[DFT-r2SCAN] KICl2 [Pbca]: ε_∞ (r2SCAN) = 3.26
[DFT-r2SCAN] ordered KBr0.5Cl2.5 [P2_1/c]: ε_∞ (r2SCAN) = 3.04
[DFT-r2SCAN] RbBr3 [P4/mmm]: ε_∞ (r2SCAN) = 4.71
[DFT-r2SCAN] KWB3O8 [P1]: ε_∞ (r2SCAN) = 2.70
[DFT-r2SCAN] GeSi [P63mc]: ε_∞ (r2SCAN) = 12.91
[DFT-r2SCAN] TlHF2 [I4/mcm]: ε_∞ (r2SCAN) = 2.94
[DFT-r2SCAN] Zn2Al3Sb3Se2 [Imm2]: ε_∞ (r2SCAN) = 8.78
[DFT-r2SCAN] Rb2Pt3Se4 [Fmmm]: ε_∞ (r2SCAN) = 6.81